Calculated properties

PBEsol + transition-state theory with r²SCAN vibrations run on orthorhombic SiY [Cmcm], 0.2 at% Y above stoichiometry (remark: the same calculation in r2SCAN missed its lab check on diffusion in compounds; a lower path may exist) finished: diffusion activation energy Q of Y along [010] for net transport, not tracer diffusion, at 300 °C = 4.19 eV, log10 of the mass-transport (non-tracer) diffusion coefficient of Y along the b axis in cm²/s at 100 °C = -58.2, log10 of the mass-transport (non-tracer) diffusion coefficient of Y along the b axis in cm²/s at 300 °C = -38.5, log10 of the mass-transport (non-tracer) diffusion coefficient of Y along the b axis in cm²/s at 400 °C = -33.0